Ti$_{3}$Ni (Pm-3n, cubic) by TPSS -> electronic density of states near the Fermi level (within about 0.4 eV) 1.331 states/eV per atom
CaMgGeSiN$_{4}$ (I-4, tetragonal), 1 + 1 superlattice by HSE06 -> mass per unit volume 3.907 g/cm³, avg. NN distance r$_{NN}$ 1.887 Å, unit-cell parameter a 5.053 Å, unit-cell edge length c 7.363 Å, average bond length from Ca to its 4 closest atoms 2.350 Å, average bond length from Mg to its 4 closest atoms 2.170 Å
VMoNi$_{4}$ (Pmmm, orthorhombic), 1 + 1 superlattice by PBEsol -> bulk modulus B 248 GPa
TiS (titanium monosulfide) (P-6m2, hexagonal) by HSE12s -> electronic density of states near the Fermi level (within about 0.4 eV) 0.142 states/eV per atom
La$_{4}$PTeSe$_{2}$ (P2/m, monoclinic) by MACE-MPA-0 (machine-learned potential) -> volume 30 Å³ per atom
MgLa2CoCd (P4/mmm) by MVS -> electronic density of states near the Fermi level (within about 0.4 eV) 0.773 states/eV per atom
Y$_{3}$PTe$_{2}$ (P-3m1, trigonal) by revTPSS -> electronic density of states near the Fermi level (within about 0.4 eV) 0.468 states/eV per atom
LuOBr (lutetium oxybromide), nanosheet, two layers, parallel, Br over Br by r2SCAN+D3(BJ) -> ionization energy 7.4 eV